With r2SCAN, we obtain for Si_Ga (site 1 of 3) in Ga5Ca3 (No. 11) (substitution level 1/20) a unit cell dimension a of 4.454 Å, a lattice parameter b of 14.85 Å, a unit-cell edge length c of 5.772 Å, a ⟨dNN⟩ (dopant site, 2-fold coordination) of 2.560 Å and a volumetric strain based on volume per atom of -0.541 %.
With PBEsol, we obtain for AlCu4Co2 (No. 8) a unit cell dimension a of 4.433 Å, a lattice parameter b of 2.554 Å, a unit-cell edge length c of 14.26 Å, a D_calc of 8.254 g/cm^3, an average nearest-neighbour interatomic distance of 2.480 Å and an avg. distance from Co to its 12 NNs of 2.504 Å.
With PBEsol, we obtain for VGe2 (No. 139) a unit cell dimension a of 3.238 Å, a unit-cell edge length c of 8.167 Å, a D_calc of 7.610 g/cm^3, an average nearest-neighbour interatomic distance of 2.631 Å and a closest atom–atom distance of 2.627 Å.
With PBEsol, we obtain for GaAu2Mn (No. 225) a unit cell dimension a of 6.321 Å, a D_calc of 13.64 g/cm^3, an average nearest-neighbour interatomic distance of 2.737 Å and a closest atom–atom distance of 2.737 Å.
With PBEsol, we obtain for As_Te in Ge3Se2Te (No. 11) (substitution level 1/8) a unit cell dimension a of 6.853 Å, a lattice parameter b of 3.941 Å, a unit-cell edge length c of 10.62 Å, a ⟨dNN⟩ (dopant site, 6-fold coordination) of 2.773 Å and a volumetric strain based on volume per atom of -1.996 %.
With r2SCAN, we obtain for D022 TiAl3 (I4/mmm) a unit cell dimension a of 3.825 Å and a unit-cell edge length c of 8.557 Å. Experiment gives it a = 3.854, c = 8.584 Å (DO22, powder diffraction).
Calculations on Se substituting for Br in Cs2PdI2Br4 (I4/mmm) (1 in 16) with r2SCAN yield a unit cell dimension a of 8.538 Å, a unit-cell edge length c of 9.104 Å, an average nearest-neighbor distance at the doped site of 2.428 Å and a volumetric strain based on volume per atom of -0.023 %.
Calculations on AuPt3As8 (No. 148) with r2SCAN yield a unit cell dimension a of 8.566 Å and a unit-cell edge length c of 10.56 Å.
Calculations on SrRuP2O8 (C2/m) with r2SCAN yield a unit cell dimension a of 7.956 Å, a lattice parameter b of 5.231 Å, a unit-cell edge length c of 7.415 Å and an angle between the a and c axes of the conventional cell of 94.18 degrees.
With PBEsol, we obtain for Zn_Co in Heusler GaMnCo2 (No. 225) (substitution level 1/16) a unit cell dimension a of 5.658 Å, a ⟨dNN⟩ (dopant site, 8-fold coordination) of 2.498 Å and a volumetric strain based on volume per atom of 1.328 %.
Calculations on AlIn5As2Sb4 (No. 1) with r2SCAN yield a unit cell dimension a of 4.482 Å, a lattice parameter b of 8.986 Å and a unit-cell edge length c of 10.03 Å.
With PBEsol, we obtain for Si_Fe in FeB (No. 63) (substitution level 1/12) a unit cell dimension a of 2.871 Å, a lattice parameter b of 7.270 Å, a unit-cell edge length c of 2.961 Å, a ⟨dNN⟩ (dopant site, 7-fold coordination) of 2.228 Å and a volumetric strain based on volume per atom of -0.019 %.